| compound | symmetry | system | functional | remark | specific surface energy [J/m²] |
|---|---|---|---|---|---|
| Cr<sub>2</sub>VTe<sub>3</sub> (10-10) | P6<sub>3</sub>/mcm | - | r²SCAN+rVV10 | - | 0.75 |
| Fe<sub>11</sub>Co<sub>2</sub>Pt<sub>3</sub> (1 0 0) | Pm-3m | - | r2SCAN | - | 2.47 |
| LiAl2O4 | Fd-3m | (100) surface | r2SCAN | - | 0.91 |
| ordered Ta<sub>0.25</sub>Nb<sub>0.75</sub>BeB (2 0 1) | P4<sub>2</sub>cm | - | r2SCAN | - | 3.56 |
| Cs<sub>8</sub>CrO<sub>5</sub>(N<sub>3</sub>)<sub>3</sub>F (0 1 -1) | P1 | treated as non-magnetic | r²SCAN+rVV10 | perhaps lowered by a distortion | 0.26 |
| MoSi (0 0 1) | P4/nmm | - | r2SCAN | - | 2.27 |
| ScNb<sub>3</sub>B<sub>8</sub> (10-11) | P6/mmm | - | r2SCAN | - | 2.93 |
| Fe5Pt3 | I4/mmm | (213) surface | r2SCAN | - | 2.11 |
| Li2HgSnTe4 | Pmn21 | (230) surface | r²SCAN+rVV10 | - | 0.28 |
| D88 Mn<sub>5</sub>Ge<sub>3</sub> (10-10) | - | - | PBEsol | - | 1.92 |
| W4Al | I4/m | (121) surface | r2SCAN | - | 3.06 |
| AlO(NO<sub>3</sub>) | P2<sub>1</sub> | (1 0 -1) facet | r2SCAN | may be polar | 0.37 |
| V<sub>3</sub>Tc<sub>3</sub>MnRu (32-51) | R-3m | - | r²SCAN+rVV10 | - | 3.52 |
| Zr<sub>3</sub>TaOs<sub>3</sub>Si<sub>2</sub> (10-11) | P-62m | - | r2SCAN | - | 2.59 |
| SrTh<sub>2</sub>H<sub>6</sub> (01-11) | P-3m1 | - | r2SCAN | - | 0.83 |
| InSn2Sb | Pmmn | (031) surface | r²SCAN+rVV10 | - | 0.70 |
| TiMnH | Pmma | (001) surface | r2SCAN | - | 1.74 |
| NaCdBi (3 3 1) | F-43m | - | r²SCAN+rVV10 | - | 0.56 |
| RbAu (10-12) | P6<sub>3</sub>/mmc | - | r2SCAN | - | 0.18 |
| Zr<sub>4</sub>Ta<sub>17</sub>Mn<sub>16</sub> (0 0 1) | I4/mmm | treated as non-magnetic | r2SCAN | - | 1.34 |
| FrRaHgSb | F-43m | (110) surface | r2SCAN | - | 0.26 |
| Ni<sub>4</sub>GeAs (1 1 1) | Pnma | treated as non-magnetic | r2SCAN | - | 1.09 |
| LiAlTe<sub>2</sub> (1 0 0) | Pna2<sub>1</sub> | - | r2SCAN | - | 0.37 |
| VPo<sub>2</sub> (0 0 1) | C2/m | - | r²SCAN+rVV10 | - | 0.20 |